{"formula": "Zn₃FeInO₆", "sg": "R3m", "xc": "r2SCAN+U", "nearest neighbours (Fe–O) [Å]": 1.90, "nearest neighbours (Zn–O) [Å]": 1.95, "nearest neighbours (In–O) [Å]": 2.19}
{"formula": "Ca₃IrAl₃Ge₂", "sg": "P6̄2m", "xc": "r²SCAN", "nearest neighbours (Ir–Al) [Å]": 2.68, "nearest neighbours (Al–Ge) [Å]": 2.76, "nearest neighbours (Ca–Ir) [Å]": 2.93}
{"formula": "Lu₃TlN", "sg": "Pm3̄m", "xc": "r²SCAN", "nearest neighbours (Lu–N) [Å]": 2.33, "nearest neighbours (Lu–Tl) [Å]": 3.29}
{"formula": "Na₂Ta₂(P₂O₇)₃", "sg": "P6₃/m", "xc": "r²SCAN", "nearest neighbours (P–O) [Å]": 1.47, "nearest neighbours (Ta–O) [Å]": 1.96, "nearest neighbours (Na–O) [Å]": 2.34}
{"formula": "In₂Ti₃S₈", "sg": "C2/m", "xc": "r²SCAN", "nearest neighbours (Ti–S) [Å]": 2.38, "nearest neighbours (In–S) [Å]": 2.45}
{"formula": "AuSn4SeS2", "sg": "P2/m", "xc": "r²SCAN", "nearest neighbours (Au–Sn) [Å]": 2.83, "nearest neighbours (Sn–S) [Å]": 2.84, "nearest neighbours (Sn–Se) [Å]": 2.94}
{"formula": "MgMnB₄", "sg": "Pbam", "xc": "r²SCAN", "nearest neighbours (B–B) [Å]": 1.70, "nearest neighbours (Mn–B) [Å]": 2.15, "nearest neighbours (Mg–B) [Å]": 2.48}
{"formula": "V₂Fe₃", "sg": "I4/mmm", "xc": "r²SCAN", "nearest neighbours (Fe–Fe) [Å]": 2.51, "nearest neighbours (V–Fe) [Å]": 2.52}
{"formula": "FrReO₄", "sg": "I4₁/a", "xc": "r²SCAN", "nearest neighbours (Re–O) [Å]": 1.73, "nearest neighbours (Fr–O) [Å]": 3.18}
{"formula": "CaIrInSn", "sg": "Cmc2₁", "xc": "r²SCAN", "nearest neighbours (Ir–Sn) [Å]": 2.73, "nearest neighbours (Ir–In) [Å]": 2.76, "nearest neighbours (Ca–Ir) [Å]": 3.00}
{"formula": "LiEuPSe4", "sg": "Ama2", "xc": "r2SCAN+rVV10", "nearest neighbours (P–Se) [Å]": 2.21, "nearest neighbours (Li–Se) [Å]": 2.52, "nearest neighbours (Eu–Se) [Å]": 3.00}
{"formula": "CuSeO₃", "sg": "C2/m", "xc": "r2SCAN+rVV10", "nearest neighbours (Se–O) [Å]": 1.70, "nearest neighbours (Cu–O) [Å]": 1.92}
{"formula": "Sr₆Mn₃RuO₁₄", "sg": "Amm2", "xc": "r2SCAN+U", "nearest neighbours (Mn–O) [Å]": 1.88, "nearest neighbours (Ru–O) [Å]": 1.93, "nearest neighbours (Sr–O) [Å]": 2.45}
{"formula": "Cu₂CdSn₃S₈", "sg": "R3̄m", "xc": "r²SCAN", "nearest neighbours (Cu–S) [Å]": 2.21, "nearest neighbours (Sn–S) [Å]": 2.58, "nearest neighbours (Cd–S) [Å]": 2.70}
{"formula": "Zr₅Pb₃S", "sg": "P6₃/mcm", "xc": "r²SCAN", "nearest neighbours (Zr–S) [Å]": 2.63, "nearest neighbours (Zr–Pb) [Å]": 3.02, "nearest neighbours (Zr–Zr) [Å]": 3.03}
{"formula": "Sr2NpHfS6", "sg": "P21/c", "xc": "r²SCAN", "nearest neighbours (Hf–S) [Å]": 2.53, "nearest neighbours (Np–S) [Å]": 2.67, "nearest neighbours (Sr–S) [Å]": 2.99}